{"compound": "reduced-density amorphous InGaZnO4 (ρ = 5.24 g cm⁻³)", "system": "O atom (neighbours Ga at 1.86 Å (which has 4 O), Ga at 1.86 Å (4 O), In at 2.17 Å (5 O)), pristine structure from quench run 3, 1 eV line broadening, absolute energy scale set by the measured peak of ZnO", "method": "r2SCAN with a full core hole", "remark": "such values missed their lab check; a learned potential made the glass", "O K-edge absorption threshold (taken at a cross-section of 0.25 Mb) [eV]": 532.10, "absorption-weighted mean photon energy ⟨E⟩ at the O K edge from 528 to 548 eV [eV]": 538.51, "energy of the 1st of 3 peaks in the oxygen K-edge X-ray absorption spectrum [eV]": 534.2, "O K-edge XAS peak position (peak 2 of 3) [eV]": 537.0, "energy of the 3rd of 3 peaks in the O K-edge XAS spectrum [eV]": 541.6}